Calculated properties

At the HSE06 level, KNaLiVTe4 (I-4, no. 82) shows a calculated band gap of 1.3 eV.
At the vdW-DF-cx level, Ta2FeCoPt4 (Cmmm, no. 65) shows a calculated band gap of 0.0 eV.
According to HSE06, Cd2AsBr (I-42d, no. 122) has a calculated band gap of 1.3 eV.
According to M08-HX, BeCd4Te5 (I-4) has a calculated band gap of 4.2 eV.
According to HSE06, GaAl4P2As3 (I-4m2, no. 119) has a calculated band gap of 2.1 eV.
At the HSE06 level, TaVMoRh (F-43m, no. 216) shows a calculated band gap of 0.0 eV.
According to LDA, YGaAl3N5 (Imm2, no. 44) has a calculated band gap of 2.1 eV.
At the PBEsol level, MgZn2S3 (I-4m2, no. 119) (at 3 GPa) shows a calculated band gap of 2.6 eV.
According to DD-RSH-CAM, BaAgBSe3 (C2/m, no. 12) (at 6 GPa) has a calculated band gap of 1.8 eV.
According to HSEsol, ScHfTi2P2 (I4mm, no. 107) has a calculated band gap of 0.0 eV.
According to r2SCAN, Ca2Zn2SiGe (C2/m) has a calculated band gap of 0.0 eV.
According to r²SCAN+D3(BJ), TaNbW4Mo2 (P-4m2, no. 115) has a calculated band gap of 0.0 eV.
According to r2SCAN, Cu4SeO (P-43m, no. 215) has a calculated band gap of 1.4 eV.
At the HSE03 level, TiAg (Pmma, no. 51) (-1.2% biaxial strain in the (010) plane) shows a calculated band gap of 0.0 eV.
According to HSE06, KInSe (Cmcm, no. 63) has a calculated band gap of 0.4 eV.
At the rVV10 level, Sr2Bi2O7 (Imma, no. 74) (-2.4% uniaxial strain along [001], other dimensions held) shows a calculated band gap of 0.6 eV.
At the HSE03+SOC level, Ta2W2Ru (C2/m, no. 12) shows a calculated band gap of 0.0 eV.
According to LDA, SrO2 (C2/c) has a calculated band gap of 3.1 eV.
At the r2SCAN level, ZrSiO4 (P63mc) shows a calculated band gap of 5.4 eV. When ZrSiO4 (amorphous) is measured, the band gap is 6.0 eV.
At the r²SCAN+rVV10 level, MgV2S6 (C2/m) (+3% biaxial strain in the (001) plane) shows a calculated band gap of 0.8 eV.
At the GW (G0W0 from r²SCAN) level, Al5N2P3 (Imm2, no. 44) shows a calculated band gap of 1.1 eV.
According to PBEsol, NbZrTi2N4 (Pmm2) has a calculated band gap of 0.0 eV.
At the HSE06 level, HfNiP (P6_3/mmc, no. 194) shows a calculated band gap of 0.0 eV.
According to HISS+SOC, inverse spinel magnesium orthotitanate (Imma, no. 74) has a calculated band gap of 5.1 eV.